Calculated properties

When the (110) surface of Ni2HfGa [Fm-3m] is calculated with RPBE (remark: on (110), N next to Hf, H to Hf and Ni), the barrier to splitting adsorbed NH3 in RPBE is 0.81 eV and the transition-state energy for splitting NH3 in RPBE is -0.171 eV.

We ran RPBE on a (101)-oriented SnCoY surface [Pnma] (remark: on (101), N next to Y, H to Co and Y) and found that its barrier to splitting adsorbed NH3 in RPBE is 0.69 eV, its transition-state energy for splitting NH3 in RPBE is -0.053 eV and its energy of NH3's fragments side by side in RPBE is -1.14 eV.

When the (0001) surface of Zr4SiC2 [P63/mmc] is calculated with RPBE (remark: on (0001), next to Zr), the barrier to splitting adsorbed NH3 in RPBE is 0.46 eV, the transition-state energy for splitting NH3 in RPBE is -0.171 eV and the energy of NH3's fragments side by side in RPBE is -2.71 eV.